Computed values

Calculations on L12 PdCu3 (Pm-3m) with DFT (r2SCAN) (remark: without LO-TO splitting) yield an ω_max(Γ) of 242 1/cm. With revPBE+D3(BJ), we obtain for GeF2 (Pnma) (+1.5% biaxial strain in the (001) plane) a conduction-band effective mass of 1.07 m0. With PBEsol+U, we obtain for Hf1 O4 Zr1 (P-4m2, no. 115) a computed electronic band gap of 4.2 eV. Calculations on Ca1 Cu1 O1 S1 (Pmmm, no. 47) with DFT-PBE yield an a-axis length of 3.689 angstrom, a b-axis lattice constant of 4.069 angstrom, a c-axis lattice parameter of 4.470 angstrom, a calculated density of 3.753 g/cm3, a ⟨d_NN⟩ of 2.263 angstrom and a minimum first-shell coordination distance d_min of Ca of 2.746 angstrom. With DFT-PBE, we obtain for CdZnSSe (P3m1) (on the lattice of HgZnSSe) a conduction-band effective mass of 0.09 m0. With DFT-PBE, we obtain for W2TiVO8 (Pmmm) (+1.5% biaxial strain in the (001) plane) (remark: doubtful) an a-axis length of 2.867 angstrom, a b-axis lattice constant of 6.796 angstrom, a c-axis lattice parameter of 6.853 angstrom, a calculated density of 7.393 g/cm3, a ⟨d_NN⟩ of 1.989 angstrom and a minimum first-shell coordination distance d_min of Ti of 2.001 angstrom. With EAM (force field), we obtain for Co3 Fe2 Pt1 (Cmmm, no. 65) (-2% biaxial strain in the (001) plane) a cell volume per atom of 11 A^3/atom. With MACE-MPA-0 (machine-learned potential), we obtain for Nb4CN3 (Amm2) (Amm2 order) an E − E(Cmm2 ordering) of 2.382 meV per atom. Calculations on Hf1 Si8 V3 (Amm2, no. 38) (-0.75% uniaxial strain along [001]) with PET-OMat-S (machine-learned potential) yield a strain energy of 0.408 meV per atom and a uniaxial stress σ (positive in tension) of -1.263 GPa. Calculations on Li1 Si2 (P-3m1, no. 164) with DFT-PBE (remark: without LO-TO splitting) yield an ω_max(Γ) of 478 1/cm. With DFT (r2SCAN), we obtain for ZrNb (Cmmm) a cell volume per atom of 20 A^3/atom. With hybrid DFT (HSE06), we obtain for wurtzite AlSb a computed electronic band gap of 1.6 eV. As measured, AlSb (phase not stated) has a band gap of 1.6 eV (indirect, approximate absorption edge, optical absorption).